First-principles data

vacuum-separated HfO2 (001) slab containing 6 cation planes and constructed from the non-centrosymmetric orthorhombic structure (space group Pca2_1), polar axis c, 1×2 cell, with 2 × (OH⁻ added on the positive face and H⁺ added on the negative face), doped with 2 N for O and 1 O vacancy per 52 Å² cell, dopants in the outermost cation layer at the polarization's negative face by PBEsol on r2SCAN+rVV10 geometries (remark: not checked against measurements) => N solution energy E_sol (NH3 as source, H2O as by-product) 1.766 eV per N